## carbon at an interstitial site near the interface of nitrided SiO$_2$ with the polar basal faces of 4H-SiC, 0.6 Å into the amorphous SiO2 from interface 2, the C face, (000-1), of 4H-SiC against nitrided SiO2, bonded to 1 C + 3 Si at charge +2, bonded to 1 C + 2 Si at charge -4
HSE results
remark: one site in one model; one charge is only metastable; includes a wider rearrangement of the stack; its rebonding leaves an atom further out short of a bond; the defect moves or rebonds away from this site; this method missed its lab check
(-1/-2) charge transition level above the VBM of 4H-SiC: 3.87 eV
(-1/-2) level below E$_C$ of 4H-SiC: -0.73 eV
-1/-2 trap level above the valence band edge of amorphous SiO$_2$: 6.14 eV
(-1/-2) charge transition level below the CBM of amorphous SiO$_2$: 1.33 eV